Simulation summary

Calculations on BCl₃/fluorinated rutile-GeO₂(110) (F_t 5.6 nm⁻², F_br 5.6 nm⁻²) (coverage 0.93 per nm², reacted: split into BFCl2 (with F from the surface, unbound) and Cl (on Ge), 1 B-Cl bond opened) with RPBE-D3//r2SCAN+rVV10 (remark: not checked against measurements; depends on the slab's thickness; other products may be lower) yield a reactive adsorption energy from the gas (negative if exothermic) of -0.69 eV. Calculations on an O atom (bonded to 3 Ga; to 2 Ga without the defect; 3.86 Å from the defect) at interstitial H (charge -1; as H on metal; nearest metals Ga at 1.7 Å, In at 2.1 Å, Zn at 3.5 Å, Ga at 3.6 Å and Ga at 3.8 Å) in amorphous In-Ga-Zn oxide (In:Ga:Zn = 1:2:1) with r2SCAN (remark: not checked against measurements; a learned potential made the glass; usually not the lowest form at this charge; includes a lasting rearrangement of the glass; without the cell's charged background, about 0.2 eV higher per unit of positive charge; with the core hole its sign may differ) yield an initial-state O 1s binding-energy shift (relative to its element's mean in the defect-free film) of -0.46 eV and an initial-state O 1s binding-energy shift (relative to the same atom without the defect) of 0.46 eV. Calculations on cleavage on the (111) plane of PbTe (Fm-3m) (cut between atomic planes 1.89 Å apart, with Te outermost on one side and Pb on the other) with HSE06 on r2SCAN geometries (remark: not checked against measurements; may depend on the slab's thickness) yield a relaxed work of separation (both faces together, in the 1×1 cell) of 1.455 J/m². With rev-vdW-DF2, we obtain for the reaction Al(N(CH3)2)2(dmap)* → Al(N(CH3)2)(dmap)* + N(CH3)2* on Al-terminated Ni2Al3(10-11) (dmap: 1-dimethylamino-2-propoxide) (remark: this method puts whole depositions too far uphill) a reaction energy (each species adsorbed separately) of -0.49 eV. With RPBE on rescaled r2SCAN geometries, we obtain for an additional B atom in a-W₂N (no ZPVE, mean of per-cell values) (remark: not checked against measurements; the glass itself settled at a site, which makes this unsure; a most stable site has a host atom moved to another place, and a lower one may have been missed; a cell of the glass isn't fully settled; a learned potential made the glass) a solution energy at the most stable site (per atom, from α-rhombohedral B) of -1.44 eV. Calculations on an ordered monolayer of the phosphonic acid C6H7O3P (R-PO(OH)2 → RPO3H* + ½ H2, R = phenyl) on bare Rh(111) (4.6 molecules per nm², 2 per cell) with rev-vdW-DF2 (remark: this kind of calculation missed its lab check; such changes were mostly too negative) yield a change in work function on coating of -2.38 eV. Calculations on the 6-cation-layer unsupported (101) slab of anatase TiO₂ (space group I41/amd) (2×1 supercell, non-passivated, 1 Zn_Ti and 1 V_O in each 39 Å² cell, dopants placed in the outermost cation layer) with r2SCAN+rVV10 (remark: this method missed its lab check) yield a segregation energy from the film's middle (negative if favorable) of -1.152 eV per Zn. With r2SCAN, we obtain for C on O's site near the interface of amorphous Al2O3 on bixbyite In2O3(001) (6.2 Å into the bixbyite In2O3 from interface 1) (remark: one site in one model; a metastable level in HSE06; the defect moves or rebonds away from this site; a nearby site is lower; a lower state of another sort isn't counted; includes a wider rearrangement of the stack; an unsure charge correction; the same calculation in HSE06 missed its lab check) a transition level above valence band of bixbyite In2O3 (+5/+4) of 0.94 eV. Calculations on CF dissociation (CF* → C* + F*) on Ru(0001) with atomic oxygen preadsorbed at 3.9 nm⁻² (A = 1.02 nm²) with optB88-vdW//rev-vdW-DF2 (remark: not checked against measurements) yield a reaction energy (each species adsorbed separately) of -0.15 eV. Calculations on the (Fe_Ga + Zn_Ga) complex in beta-Ga₂O₃ (charge +2, spin 3, on the Ga site with 4 O at a mean 1.84 Å and the Ga site with 6 O at a mean 2.00 Å, about C1 symmetry, nucleus: Ga with 4 O at 1.82 to 1.87 Å, 6.59 Å from the atom with the most spin) with r2SCAN on HSE06 geometries (remark: the ground state is unsure) yield a quadrupole coupling eQVzz/h of ⁶⁹Ga of -23.2 MHz and a net spin on the atom (in its Voronoi cell) of -0.006 electrons. With r2SCAN, we obtain for a Zn atom (bonded to 4 O; 3.85 Å from the defect) (the lower in shift of 2 such) at an O vacancy (charge 0; the missing O was bonded to 4 Zn; nearest metals Zn at 1.3 Å, Zn at 1.7 Å, Zn at 1.8 Å, Zn at 2.9 Å and Zn at 3.5 Å) in amorphous Ga-Zn oxide (Ga:Zn = 1:5) (remark: not checked against measurements; a learned potential made the glass; with the core hole its sign may differ) an initial-state Zn 1s binding-energy shift (relative to its element's mean in the defect-free film) of -0.15 eV and an initial-state Zn 1s binding-energy shift (relative to the same atom without the defect) of 0.01 eV. With rev-vdW-DF2, we obtain for the reaction IrCl(CO)3* → Ir(CO)3* + Cl* on Si-terminated IrSi(011) (axes b < a < c) precovered with 7.6 CH3 per nm² (A = 1.57 nm²) (remark: this method missed its lab check on clean surfaces' barriers; an adsorbed state may be short-lived; the saddle has no imaginary mode on a rigid slab; the surface itself rearranges; the layer rearranges into a higher form than its reference, and a lower one may exist) an activation barrier from the adsorbed reactant of 0.90 eV. With ωB97M-V/SMD//B3LYP-D4, we obtain for the intermediate in the aqueous cleavage of the Si-O bond of Si(OSiH3)(OH)F-OSiH3 (a cluster model of SiO2) by HO2⁻ (keeping its O-O bond) (3 further explicit waters, etchant at 1 mol/L, associative path; at this point: adduct) a Si-O Wiberg bond order (bond to the leaving group) of 0.66, an intrinsic atomic orbital charge on the central Si of 1.89 e and an intrinsic atomic orbital charge on the leaving O of -1.02 e. Calculations on an O atom (bonded to 3 In and 1 Zn; 2.98 Å from the defect) at an O vacancy holding one H (charge +1; as H on metal; the missing O was bonded to 1 In and 2 Ga; nearest metals Ga at 1.9 Å, Ga at 2.2 Å, In at 2.8 Å, In at 3.4 Å and In at 3.5 Å) in amorphous InGaZnO_x (In/Ga/Zn molar ratio 3/1/1) with r2SCAN (remark: such values missed their lab check; a learned potential made the glass) yield a quadrupole coupling C_Q of ¹⁷O of 3.81 MHz and a field-gradient asymmetry η of 0.11. With binary-encounter-Bethe (BEB) theory on G0W0 levels//ωB97X-D3(BJ), we obtain for gaseous SeMe(CF3) (name: methyl(trifluoromethyl)selenium) (remark: not checked against measurements) an electron-impact ionization rate coefficient (Maxwellian electrons, kT = 2 eV) of 2.6e-16 m³/s, an electron-impact ionization rate coefficient (Maxwellian electrons, kT = 3 eV) of 2e-15 m³/s, an electron-impact ionization rate coefficient (Maxwellian electrons, kT = 5 eV) of 1.3e-14 m³/s and an electron-impact ionization rate coefficient (Maxwellian electrons, kT = 10 eV) of 7e-14 m³/s. Calculations on an isolated 1.12 nm thick (110) slab of W (Im3̄m) (5-atomic-layer slab, ordered N adsorption on the top side at a coverage of 7 × 10¹⁴ atoms/cm², conduction along [11̄1̄] at 300 K) with r2SCAN (remark: not checked against measurements) yield a ballistic conductance per width (Fermi level shifted by -0.2 eV) of 11.5 G₀/nm, a ballistic conductance per width (Fermi level shifted by -0.1 eV) of 11.7 G₀/nm, a ballistic conductance per width (Fermi level shifted by +0.1 eV) of 11.1 G₀/nm and a ballistic conductance per width (Fermi level shifted by +0.2 eV) of 11.4 G₀/nm.